Simulation summary

When Zn on Si's site in 4H-SiC [P63mc] (4H polytype, charge 0, spin 1, on the hexagonal site of Si, about Cs symmetry) is calculated with HSE (remark: such values missed their lab check; not corrected for spin contamination; values under 150 MHz may be the supercell's), the axial ZFS D_SS from the spin-spin interaction alone is 1906 MHz and the spin-spin ZFS parameter abs(E_SS) is 38 MHz.